| Compound | Symmetry | Case | Method | Remark | Result |
|---|---|---|---|---|---|
| SnGeO₄ | #65 | substitutional Al on the Ge site (AlGe), in the growth regime where the defect forms most readily | r²SCAN with HSE06 band edges | further charges may be stable | formation energy with Fermi level at valence band top (charge +1) 2.32 eV; formation energy with Fermi level at valence band top (charge 0) 1.51 eV; formation energy with Fermi level at valence band top (charge -1) 2.42 eV |
| CdAsP | #24 | P vacancy (VP), in the growth regime where the defect forms most readily | r²SCAN with HSE06 band edges | further charges may be stable | formation energy with Fermi level at valence band top (charge +3) 1.48 eV; formation energy with Fermi level at valence band top (charge +2) 0.92 eV; formation energy with Fermi level at valence band top (charge +1) 0.54 eV; formation energy with Fermi level at valence band top (charge -1) 2.68 eV |
| ε-indium monoselenide | #187 | In vacancy (VIn), 2h position, fractional coordinates 1/3, 2/3, 0.42, in the growth environment where the defect forms most easily | r²SCAN+rVV10 with HSE06 band edges | further charges may be stable | formation energy with Fermi level at valence band top (charge +1) 2.84 eV; formation energy with Fermi level at valence band top (charge 0) 2.25 eV; formation energy with Fermi level at valence band top (charge -1) 2.29 eV; formation energy with Fermi level at valence band top (charge -2) 4.03 eV |
| Ga₄AsP₃ | #215 | substitutional C on the As site (CAs), in the growth regime where the defect forms most readily | r²SCAN with HSE06 band edges | - | formation energy with Fermi level at valence band top (charge 0) 2.12 eV; formation energy with Fermi level at valence band top (charge -1) 2.17 eV |
| Au(SeO₃)Cl | #2 | O vacancy (VO), chemical potentials from equilibrium with the compound's decomposition products, position 2i, (x, y, z) = (0.34, 0.65, 0.05) | r²SCAN+rVV10 with HSE06 band edges | further charges may be stable | formation energy with Fermi level at valence band top (charge +2) -0.04 eV; formation energy with Fermi level at valence band top (charge +1) 0.41 eV; formation energy with Fermi level at valence band top (charge 0) 1.06 eV |
| double perovskite strontium yttrium tantalate | - | substitutional Ti on the Ta site (TiTa), in the growth regime where the defect forms most readily | r²SCAN with HSE06 band edges | further charges may be stable | formation energy with Fermi level at valence band top (charge +1) 0.57 eV; formation energy with Fermi level at valence band top (charge 0) 1.54 eV; formation energy with Fermi level at valence band top (charge -1) 2.79 eV; formation energy with Fermi level at valence band top (charge -2) 8.05 eV |
| Ca₃In₂As₄ | #58 | In vacancy (VIn), in the growth regime where the defect forms most readily | r²SCAN+rVV10 with HSE06 band edges | further charges may be stable | formation energy with Fermi level at valence band top (charge +1) 1.74 eV; formation energy with Fermi level at valence band top (charge -1) 2.19 eV; formation energy with Fermi level at valence band top (charge -2) 2.48 eV; formation energy with Fermi level at valence band top (charge -3) 3.08 eV |
| CuGa₂AsTe₂ | #119 | substitutional Mg on the Cu site (MgCu), in the growth regime where the defect forms most readily | r²SCAN+rVV10 with HSE06 band edges | - | formation energy with Fermi level at valence band top (charge +1) 0.31 eV; formation energy with Fermi level at valence band top (charge 0) 1.25 eV |